DFT results

CCsNS (1 0 0) surface [Pnma], 12.3 Å film
functional: DFT (r2SCAN)
mean NN distance: 1.789 angstrom
distance between the top and bottom atomic planes of the slab: 11.62 angstrom
minimum distance between any two atoms: 1.179 angstrom

Zn3SeTe2 [Cmc21], neutral Te vacancy (site 2 of 2), 24-atom cell, from the pure elements
functional: SevenNet-l3i5 (machine-learned potential)
formation enthalpy: 2.71 eV

IrO$_{8}$Pt$_{2}$Rh [Pmmm]
functional: revPBE
mean density of states in a window of roughly ±0.4 eV centred on E$_{F}$: 0.518 states/eV per atom

Al$_{2}$GaN$_{6}$Sc$_{2}$Y [C2]
functional: DFT (r2SCAN)
conduction-band effective mass: 0.43 mₑ

Li5Sn2 [R-3m], (0001) surface, 6.6 Å film
functional: DFT (PBE)
mean density of states in a window of roughly ±0.2 eV centred on E$_{F}$: 0.424 states/eV per atom

Ba$_{2}$GeSi$_{3}$ [Imm2]
functional: PET-MAD-S 1.6 (machine-learned potential)
shear modulus (VRH average): 23.65 GPa
E$_{VRH}$: 60.14 GPa
highest Γ-point phonon frequency of the simulation cell: 400.9 cm^-1
energy relative to the composition-weighted average of BaGe$_{2}$ and BaSi$_{2}$ in their I41/amd forms: 1.106 meV atom⁻¹

NiPtRu$_{2}$ [P3m1]
functional: DFT (PBEsol)
V/N: 13.2 Å^3/atom

Sr2NF, (11-20) film, about 8 Å thick ({110} on the underlying cubic axes), with Br for the outermost F
functional: DFT (PBE)
mean NN distance: 2.500 angstrom
vertical height h between the lowest and highest atoms: 7.282 angstrom
substituent–host nearest-neighbor distance in the film: 3.210 angstrom

Cd$_{2}$Mg$_{2}$S$_{3}$Te [Pm]
functional: hybrid DFT (HSE06)
theoretical E$_{g}$: 2.15 eV

Mg$_{3}$O$_{4}$Zn (11$\bar{2}$0) surface [R$\bar{3}$m], 7.5 Å film
functional: DFT (r2SCAN)
electron affinity χ: 2.89 eV

B2NAs [C2/m], (010) surface, 3.9 Å film
functional: DFT (PBE)
mean NN distance: 1.548 angstrom
distance between the top and bottom atomic planes of the slab: 2.765 angstrom
minimum distance between any two atoms: 1.337 angstrom

GeSiTh$_{2}$, film with its surfaces parallel to the (010) planes, about 12 Å thick (on the ordered crystal's own axes), with Lu for the outermost Th
functional: DFT (PBEsol)
workfunction: 3.69 eV

chalcopyrite As$_{2}$BeSn [I$\bar{4}$2d], neutral arsenic vacancy (V$_\text{As}$), 32-atom cell
functional: DFT (r2SCAN)
M$_{tot}$ per cell: 0.992 Bohr magnetons
maximum atom-resolved spin moment: 0.096 Bohr magnetons

MoW$_{4}$ (0 1 0) surface [Fmmm], 4.5 Å film
functional: DFT (PBE)
mean NN distance: 2.597 angstrom
distance between the top and bottom atomic planes of the slab: 2.105 angstrom
minimum distance between any two atoms: 2.541 angstrom

SSe$_{3}$W$_{2}$ [Cm], 2D form, 1 layer
functional: HSE06@PBE
theoretical E$_{g}$ (direct): 2.174 eV

Ni2AgSn [Fm-3m], (110) surface, 8.6 Å film
functional: optB88-vdW
remark: doubtful: it includes the strain energy of another functional's geometry
surface formation energy: 1.21 J/m²